According to r2SCAN, Fe$_2$Rh$_2$Pt$_5$ (Fmmm) has a V/N of 14 Å^3/atom. At the r2SCAN+rVV10 level, tetrafluorobenzene (C$_6$H$_2$F$_4$) (C2/c) shows a ΔH$_f$ of -0.7 eV/atom. According to r2SCAN, Ca$_2$Cu$_4$InSn$_3$ (P-4m2) has an interband part of Im ε(ω) at a photon energy of 3 eV of 11 and an interband part of Im ε(ω) at a photon energy of 5 eV of 5.7. According to r2SCAN, PdTi2S4 (Fd-3m) has a B$_0$ of 107 GPa. At the r2SCAN level, LaSn$_4$ (Imma) shows a resistivity × MFP, worst axis of 21.7 ×10⁻¹⁶ Ω m². According to r2SCAN, Hf$_5$ZrZn$_6$ (Immm) has a resistivity × MFP, worst axis of 40.1 ×10⁻¹⁶ Ω m². According to r2SCAN, Mn3Ga2Cr12Se24 (I-4m2) has an energy separation between the spin-up and spin-down valence band maxima of 0.47 eV and an absolute difference between majority- and minority-spin CBM energies of 0.13 eV. According to r2SCAN+rVV10, Ta2MoTe6 (C2/m) has a stiffness matrix element C$_{44}$ of 27.3 GPa, a stiffness matrix element C$_{55}$ of 26.1 GPa, a stiffness matrix element C$_{66}$ of 21.8 GPa, a stiffness matrix element C$_{15}$ of 13.9 GPa, a stiffness matrix element C$_{25}$ of 2.1 GPa and a stiffness matrix element C$_{35}$ of 22.9 GPa.